Simulation summary

| Formula | Space group | Functional | Result |
|---|---|---|---|
| Na8SnP4 | Fd-3m | r2SCAN meta-GGA | me* 0.22 m_0 |
| YNiPd | Imma | r2SCAN meta-GGA | D(EF) 0.46 per eV per atom |
| Na4CuAgAs2 | C2/m | r2SCAN meta-GGA | stiffness matrix element C44 13.0 GPa; stiffness matrix element C55 35.1 GPa; stiffness matrix element C66 11.0 GPa; stiffness matrix element C15 0.8 GPa; stiffness matrix element C25 -1.3 GPa; stiffness matrix element C35 -3.2 GPa |
| Y2S3 | Ia-3 | r²SCAN+rVV10 | electron DOS mass mde 0.60 m_0; effective conduction band density of states (300 K) 1.2e+19 per cm³; gap to the next-higher conduction band 0.55 eV; mh 1.7 m_0; effective hole mass for density of states calculations 3.7 m_0; Nv at 300 K 1.8e+20 per cm³ |
| Pd14GaAl | P4/mmm | r2SCAN meta-GGA | formation energy per atom -0.29 eV per atom |
| pyrochlore Bi2Ir2O7 | - | r2SCAN meta-GGA | O 2p electron count per atom (filled states) 4.9; centroid of the occupied O 2p PDOS (EF = 0) -4.89 eV |
| ScMg2Pt | F-43m | r2SCAN meta-GGA | formation energy per atom -0.64 eV per atom |
| VOF3 | P21/c | r²SCAN+rVV10 | stiffness matrix element C11 30.5 GPa; stiffness matrix element C12 11.6 GPa; stiffness matrix element C13 18.3 GPa; stiffness matrix element C22 28.5 GPa; stiffness matrix element C23 9.8 GPa; stiffness matrix element C33 62.1 GPa |